First-principles data

## Sc4TiZn5 [P4/mmm]
r2SCAN results
d ln M/d ln V: 1.11
bulk modulus B: 87.0 GPa